Calculations on a substitutional Fe impurity at the Zn site (site 3 of 3) in ordered Mg₀.₅Zn₀.₅O (P3m1, no. 156) (1 in 9) with DFT (PBEsol) (remark: doubtful) yield a substitutional energy of 1.47 eV.
Calculations on a substitutional Al impurity at the Ge site in Ca₄GeN₄ (P2₁/c, no. 14) (1 in 4) with r2SCAN meta-GGA (remark: doubtful: it includes the strain energy of another functional's geometry) yield a substitutional energy of -0.27 eV.